First-principles data

At the HSE06 on r2SCAN geometries level, an H atom (of a hydroxyl; nearest O at 0.981 and 2.07 Å; its O has Zn at 2.10 Å (which has 3 O), In at 2.30 Å (6 O), In at 2.36 Å (6 O)) at interstitial H (charge -1; as a hydroxyl; nearest metals In at 2.6 Å, Zn at 2.8 Å, In at 2.8 Å, In at 2.9 Å and In at 3.0 Å) in amorphous In-Ga-Zn-O (In:Ga:Zn = 3:1:1) (remark: such values missed their lab check, which had only other elements; a learned potential made the glass; it may ionize in a larger cell; metals trap two of the electrons, and in HSE06 such forms are almost never as stable as charge +1; includes a lasting rearrangement of the glass) shows a ²H quadrupole coupling constant C_Q of 0.253 MHz and an EFG asymmetry parameter η of 0.02.

According to r2SCAN meta-GGA, an H atom (neighbours Ga at 1.65 Å (which has 3 O), In at 2.03 Å (4 O); nearest O at 2.67 and 2.71 Å) at an O vacancy holding two H (charge 0; as two H on metals; the missing O was bonded to 2 In and 1 Ga; nearest metals Ga at 1.9 Å, In at 2.0 Å, In at 2.1 Å, In at 3.4 Å and In at 3.8 Å) in amorphous In-Ga oxide (In:Ga = 2:1) (remark: such values missed their lab check, which had only other elements; a learned potential made the glass; the structure isn't a minimum in HSE06; includes a lasting rearrangement of the glass) has a ²H quadrupole coupling constant C_Q of 0.065 MHz and an EFG asymmetry parameter η of 0.21.

According to LAK on r2SCAN geometries, an H atom (neighbours Ga at 1.63 Å (which has 3 O), Zn at 1.88 Å (3 O); nearest O at 2.82 and 2.92 Å) at an O vacancy holding one H (charge -1; as H on metal; the missing O was bonded to 1 Ga and 2 Zn; nearest metals Ga at 1.7 Å, Zn at 2.0 Å, Zn at 2.3 Å, Zn at 2.8 Å and Ga at 3.6 Å) in amorphous Ga-Zn oxide (Ga:Zn = 1:1) (remark: such values missed their lab check, which had only other elements; a learned potential made the glass; it may ionize in a larger cell; metals trap two of the electrons) has a ²H quadrupole coupling constant C_Q of 0.070 MHz and an EFG asymmetry parameter η of 0.29.

According to r2SCAN meta-GGA, an H atom (neighbours Zn at 1.68 Å (which has 3 O), Ga at 1.89 Å (4 O); nearest O at 2.42 and 2.49 Å) at interstitial H (charge -1; as H on metal; nearest metals Zn at 1.7 Å, Ga at 1.9 Å, Ga at 2.8 Å, In at 2.8 Å and Zn at 2.9 Å) in amorphous In-Ga-Zn-O (In:Ga:Zn = 1:3:6) (remark: such values missed their lab check, which had only other elements; a learned potential made the glass; usually not the lowest form at this charge) has a ²H quadrupole coupling constant C_Q of 0.063 MHz and an EFG asymmetry parameter η of 0.04.

At the r2SCAN meta-GGA level, an H atom (of a hydroxyl; nearest O at 0.997 and 1.68 Å; its O has Ga at 2.08 Å (which has 6 O), Zn at 2.08 Å (3 O), Ga at 2.18 Å (5 O)) at interstitial H (charge -1; as a hydroxyl; nearest metals Zn at 2.2 Å, Ga at 2.6 Å, Ga at 2.7 Å, Ga at 2.8 Å and Ga at 2.9 Å) in amorphous Ga-Zn oxide (Ga:Zn = 5:1) (remark: such values missed their lab check, which had only other elements; a learned potential made the glass; metals trap two of the electrons; includes a lasting rearrangement of the glass) shows a ²H quadrupole coupling constant C_Q of 0.200 MHz and an EFG asymmetry parameter η of 0.06.

According to r2SCAN meta-GGA, an H atom (neighbours Zn at 1.67 Å (which has 3 O), In at 2.04 Å (5 O); nearest O at 2.61 and 2.62 Å) at interstitial H (charge -1; as H on metal; nearest metals Zn at 1.7 Å, In at 2.0 Å, Zn at 2.5 Å, In at 3.1 Å and In at 3.3 Å) in amorphous In-Zn-O with In:Zn = 2:1 (remark: such values missed their lab check, which had only other elements; a learned potential made the glass; usually not the lowest form at this charge; includes a lasting rearrangement of the glass) has a ²H quadrupole coupling constant C_Q of 0.051 MHz and an EFG asymmetry parameter η of 0.29.

According to r2SCAN meta-GGA, an H atom (neighbours In at 1.72 Å (which has 3 O), Ga at 2.01 Å (3 O); nearest O at 2.48 and 2.67 Å) at an O vacancy holding two H (charge 0; as two H on metals; the missing O was bonded to 2 In and 1 Ga; nearest metals Ga at 1.8 Å, In at 2.1 Å, In at 2.5 Å, Ga at 3.0 Å and Zn at 3.0 Å) in amorphous In-Ga-Zn-O (In:Ga:Zn = 2:3:1) (remark: such values missed their lab check, which had only other elements; a learned potential made the glass) has a ²H quadrupole coupling constant C_Q of 0.078 MHz and an EFG asymmetry parameter η of 0.10.

At the HSE06 on r2SCAN geometries level, an H atom (neighbours Zn at 1.68 Å (which has 3 O), In at 2.10 Å (5 O); nearest O at 2.57 and 2.72 Å; H at 1.61 Å) at two interstitial H from a split H2 (charge 0; as one H on metal and a hydroxyl; the metals nearest to either H are Zn at 1.7 Å, In at 2.1 Å, Zn at 2.5 Å, Zn at 2.5 Å and In at 2.7 Å) in a-InGaZnO4 cooled at a rate of 270 × 10¹² K/s (remark: such values missed their lab check, which had only other elements; a learned potential made the glass) shows a ²H quadrupole coupling constant C_Q of 0.051 MHz and an EFG asymmetry parameter η of 0.40.

At the HSE06 on r2SCAN geometries level, an H atom (neighbours Ga at 1.60 Å (which has 3 O), In at 2.05 Å (5 O), Ga at 2.12 Å (4 O); nearest O at 2.47 and 2.47 Å) at an O vacancy holding one H (charge +1; as H on metal; the missing O was bonded to 1 In and 2 Ga; nearest metals Ga at 1.8 Å, Ga at 1.9 Å, In at 2.1 Å, Ga at 3.0 Å and Ga at 3.3 Å) in amorphous In-Ga-O with In:Ga = 1:2 (remark: such values missed their lab check, which had only other elements; a learned potential made the glass) shows a ²H quadrupole coupling constant C_Q of 0.076 MHz and an EFG asymmetry parameter η of 0.47.

At the LAK on r2SCAN geometries level, an H atom (of a hydroxyl; nearest O at 0.998 and 1.61 Å; its O has Zn at 2.07 Å (which has 4 O), In at 2.13 Å (6 O), In at 2.19 Å (5 O)) at interstitial H (charge +1; as a hydroxyl; nearest metals Zn at 2.4 Å, Zn at 2.4 Å, In at 2.5 Å, In at 2.6 Å and Ga at 2.7 Å) in amorphous In-Ga-Zn oxide (In:Ga:Zn = 2:1:2) (remark: such values missed their lab check, which had only other elements; a learned potential made the glass) shows a ²H quadrupole coupling constant C_Q of 0.188 MHz and an EFG asymmetry parameter η of 0.05.

At the r2SCAN meta-GGA level, an H atom (neighbours Zn at 1.67 Å (which has 2 O), In at 1.91 Å (5 O); nearest O at 2.51 and 2.54 Å) at an O vacancy with one H 2.0 Å away (charge -1; as H on metal; the missing O was bonded to 3 In and 1 Zn; the metals nearest to the vacant site are Zn at 1.5 Å, In at 2.0 Å, In at 2.3 Å, In at 2.8 Å and In at 3.0 Å) in amorphous In-Zn oxide (In:Zn = 1:1) (remark: such values missed their lab check, which had only other elements; a learned potential made the glass; it may ionize in a larger cell; metals trap two of the electrons, and in HSE06 such forms are almost never as stable as charge +1; the sign means little, as η is near 1) shows a ²H quadrupole coupling constant C_Q of 0.041 MHz and an EFG asymmetry parameter η of 0.97.